DFT results

r²SCAN predicts that Sr4Cu4SOSe2F4 (I4mm) has a cell volume per atom of 16.8 Å3/atom.